crystal & space group & case & theory & remark & result \\
\hline
cubic TiN & #225 & vacancy-mediated Ag diffusion, on N's site, paired with a vacancy of N & r2SCAN meta-GGA & - & Ag magnetic moment in the lowest-energy configuration 0.0 Bohr magnetons; ground-state relaxation volume 14.9 Å3; nearest silver-titanium separation in the lowest-energy state 2.38 Å; nearest silver-nitrogen separation in the lowest-energy state 2.99 Å \\
In-Zn-O in the amorphous phase (In:Zn at. ratio 1:1) & - & O atom (bonded to 3 In and 1 Zn; 2.94 Å from the defect) at an O vacancy (charge 0; the missing O was bonded to 3 In and 1 Zn; nearest metals Zn at 1.9 Å, In at 2.1 Å, In at 2.2 Å, In at 2.7 Å and Zn at 3.3 Å) & r2SCAN meta-GGA & such values missed their lab check; a learned potential made the glass; the structure isn't a minimum in HSE06; it may ionize in a larger cell & ¹⁷O C_Q -2.59 MHz; quadrupolar asymmetry parameter η$_{Q}$ 0.38 \\
monoclinic HfO$_{2}$ & #14 & Sr-for-Hf substitution, net spin 0 μB at charge 0 and 1 μB at charge -1, in a metastable form at charge -1 & HISS & one charge is never the lowest (negative U); the carrier changes its orbital on the way; one vibration describes it poorly; from an extrapolated curve; such barriers missed their lab check, and real ones can be far lower & classical thermal barrier for electron capture from the 1D configuration-coordinate model, starting charge state 0 0.03 eV; non-radiative electron-capture barrier by Marcus theory, starting from charge state 0 0.01 eV \\
bare buckled-dimer Ge(100), p(2×2) cell, following oxygen adsorption to 18.8 × 10¹⁴ cm⁻² & - & 1.28 nm² cell & r2SCAN+rVV10 & a rebuilt layer, which a real surface needn't reach & ⟨Q$_{Bader}$⟩ for added O bound to 2 Ge, the highest of which is more than 0.6 Å above it -1.28 e; mean bonded O–Ge interatomic distance for introduced oxygen (coordinated by 2 Ge, at least one exceeding its height by more than 0.6 Å) 1.773 Å \\
the gas-phase ligand exchange Rh(C2H4)2Cp + Al(CH3)3 → Rh(C2H4)2(CH3) + Al(CH3)2Cp & - & - & PW6B95-D3(BJ)//ωB97X-D3(BJ) & not checked against measurements & singlet TS enthalpy at 298 K with respect to the isolated reactants (step 1 of 2) 62.1 kJ mol⁻¹ \\
gas-phase oxidative addition Cu(hfac) + H2 → CuH2(hfac) & - & hfac: hexafluoroacetylacetonate & PW6B95-D3(BJ)//ωB97X-D3(BJ) & the same calculation in ωB97M-V missed its lab check on transition metals' reaction enthalpies; a species has a lower, rearranged form; a species is a high-lying triplet, not what would really form & enthalpy change from reactants to products at 298 K 269.6 kJ mol⁻¹ \\
polar orthorhombic HfO$_{2}$ (space group 29) with cation-site Mg at 3.12% and compensating O vacancies on 1.56% of the O sublattice & - & (001) film at -2% biaxial strain, one quasi-random Hf31MgO63 cell, single domain, axis 1 the long one and 3 along the polarization as counted from fluorite & r2SCAN meta-GGA & not checked against measurements & elastic tensor component C$_{44}$ 94 GPa; elastic tensor component C$_{55}$ 98 GPa; elastic tensor component C$_{66}$ 143 GPa \\
Sn at the coincidence interface of Cu(111) with Ta-terminated WC-type TaN(0001) & - & one solute atom per 0.66 nm², matched at 4:3 surface cells, rotated by 30°, TaN strained by -0.6% and -0.6% & DFT (PBEsol) & the same calculation in r2SCAN missed its lab check; an idealized interface, with no sites tried inside the TaN; the conductor would break within itself first & change in Griffith work of interfacial separation per solute atom (Rice-Wang, negative if embrittling), solute on the TaN fracture surface -1.23 eV \\